First-principles data

Formula, Space group, System, Method, Computed band gap [eV]
monoclinic Ti4MoN5, "C2/m, no. 12", "(001) in-plane biaxial strain of -3%, no out-of-plane cell relaxation", DFT (PBE), 0.00
hexagonal ordered Na0.75Li0.25S, "P-6m2, no. 187", uniaxially strained by -2% along [0001], HSE06@PBE, 2.32
orthorhombic Hf2NiCu, "Amm2, no. 38", -, DFT (PBE), 0.00
trigonal MgCd2SeTe2, "P3m1, no. 156", "under uniaxial strain of -2.4% in the [1-100] direction, other dimensions fixed", HSE06@PBE, 1.58